First-principles data

## HfO2 (Pca21), interstitial O next to interstitial O, charge 0, at a 3-fold site of O, C1 symmetry, local vibrational mode: the highest of 2, mainly a stretch of O-O
HSE06 at r2SCAN's lattice results
remark: its lab check passed, but had no case like this
harmonic vibrational frequency: 1048 cm⁻¹

## α-quartz SiO2, Al_Si–K_i center, charge +1, spin 1/2, about C1 symmetry, nucleus: Si with 4 O at 1.60 to 1.63 Å, 3.47 Å from the atom with the most spin
HSE06 results
remark: HSE06, which gave the structure, may spread the hole too far
site spin magnetisation (Voronoi-cell integration): -0.001 electrons
spin-up minus spin-down s occupation in the atom's PAW sphere: -0.002 electrons
atomic p spin population ρ_p (PAW sphere): -0.003 electrons
d-projected spin magnetization within the atom's PAW sphere: 0.001 electrons

## bare Ru(0001), C atom (bonded to 3 H and N; one of 4 alike) of intact adsorbed Mo(NtBu)2(NMe2)2, coverage 0.63 per nm²
PBEsol ΔSCF on r2SCAN+rVV10 geometries results
remark: its lab check passed, but had no case like this; partly dissociated, with a bond stretched by over 18%
BE(C 1s) relative to the Fermi edge with single-line experimental calibration: 285.10 eV

## F-terminated Si(110) (one F per surface Si atom), etch step H(g) → H (on the site's own Si), with none of the surface's bonds parted (the first reaction of H• near the Si-Si chain bond of (*Si)(*SiF)2SiF), 1.25 nm² cell
r2SCAN+rVV10 results
shift in the cell's outward dipole moment in the adsorbed-product state, referenced to the surface before the step: 0.00 e Å

## alpha-Al2O3 (No. 167), Zn_Al–H_i center, net spin 2 μB at charge +2 and 1 μB at charge +1
r²SCAN results
remark: it has rearranged away from the named sites; one charge would lose its carrier to a band; from an extrapolated curve; such values missed their lab check
lattice relaxation energy in charge state +2, starting from the relaxed structure of charge state +1: 0.52 eV